crystal & symmetry & case & theory & remark & formation energy [eV] \\
\hline
Ti$_{4}$ZrN$_{2}$ & #166 & neutral Zr$_\text{Ti}$ defect (site 1 of 2), 28-atom cell, from the pure elements & MS-B86bl & doubtful: it includes the strain energy of another functional's geometry & 0.33 \\
SnScY & #129 & neutral V$_\text{Sc}$ defect, 24-atom cell, from the pure elements & r2SCAN meta-GGA & - & 1.98 \\
Cu$_{6}$Y$_{2}$Ca & #191 & neutral V$_\text{Cu}$ defect, 27-atom cell, from the pure elements & PET-MAD-S 1.6 (machine-learned potential) & - & 0.75 \\
In5GaP3As3 & Pm & neutral Ga interstitial, 24-atom cell, from the pure elements & DFT-LDA & doubtful: it includes the strain energy of another functional's geometry & 1.88 \\
Mo$_{4}$TaCN$_{4}$ & #156 & neutral V$_\text{Mo}$ defect (site 4 of 4), 40-atom cell, from the pure elements & r²SCAN+D3(BJ) & - & 3.42 \\
InHgCuTe$_{3}$ & #8 & neutral Cu$_\text{i}$ defect, 36-atom cell, from the pure elements & r2SCAN meta-GGA & doubtful & 1.18 \\
V$_{2}$TiTa$_{3}$C$_{6}$ & #156 & neutral Vac$_\text{Ta}$ defect (site 3 of 3), 48-atom cell, from the pure elements & BLYP & doubtful: it includes the strain energy of another functional's geometry & 2.68 \\
Ir$_{3}$Mn & #139 & neutral B$_\text{i}$ defect, 32-atom cell, Ir-rich & DFT (PBEsol) & - & 0.77 \\
Cu7In & Fm-3m & neutral In vacancy, 32-atom cell, In-rich & PET-OMat-S (machine-learned potential) & - & 1.04 \\
ordered In$_{0.5}$Ga$_{0.5}$Se$_{0.75}$Te$_{0.25}$ & #8 & neutral V$_\text{Te}$ defect, 48-atom cell, from the pure elements & r²SCAN+D3(BJ) & - & 2.47 \\
Cu$_{9}$Pd$_{2}$Pt & #123 & neutral V$_\text{Cu}$ defect (site 3 of 4), 48-atom cell, from the pure elements & SevenNet-0 (machine-learned potential) & - & 0.93 \\
In5Al3Sb8 & Cm & neutral In vacancy (site 1 of 5), 48-atom cell, from the pure elements & DFT-LDA & doubtful: it includes the strain energy of another functional's geometry & 2.46 \\